Computed values

LDA run on YScF6 (Fm-3m) (remark: doubtful) finished: electron band mass = 1.80 m₀
PBE+U run on NaLi3InVO6 (P1) (remark: doubtful) finished: electron band mass = 4.52 m₀
PBE+D3(BJ) run on As2Se3 (C2/m) finished: electron band mass = 0.21 m₀; vs measured: As2Se3 (phase not stated): electron mass = 0.36 m_e
GGA-PBEsol run on AlGa3N4 (P3m1) finished: electron band mass = 0.20 m₀
GGA-PBEsol run on Tl3Cl2I (P-6m2) finished: electron band mass = 0.26 m₀
GGA-PBEsol run on Na3LiB4O8 (P1) finished: electron band mass = 0.61 m₀
GGA-PBEsol run on Rb12IClBr10 (C2/m) finished: electron band mass = 0.31 m₀
PBE+D3(BJ) run on Sb6STe8 (C2/m), two-dimensional (2D) nanosheet, 2 ML finished: electron band mass = 0.10 m₀
GGA-PBE run on SrPb2MgNb2O9 (P-3m1) finished: electron band mass = 0.68 m₀
r²SCAN run on Hg2InGa3Se8 (C2) finished: electron band mass = 0.14 m₀
RPBE run on In2TeS (Pmn21) (remark: doubtful: the k-points may have missed a band edge, or a crossing of bands) finished: electron band mass = 0.24 m₀
r²SCAN run on SnSiO4 (C2221) finished: electron band mass = 0.54 m₀